DFT results

near-interface Ge dangling-bond defect backed by one Ge and two Si at SiO2 on relaxed Si0.5Ge0.5(001), 0.5 Å into the Si0.5Ge0.5 from interface 2, total charge 0, reaction: Ge• + H2O → Ge-OH + H
functional: HSE06
remark: one path at one site in one model; the released atom ends up bonded, not free; not checked against measurements
activation barrier in the forward direction: 1.28 eV
reverse barrier: 0.89 eV
energy of the final state relative to the initial state: 0.38 eV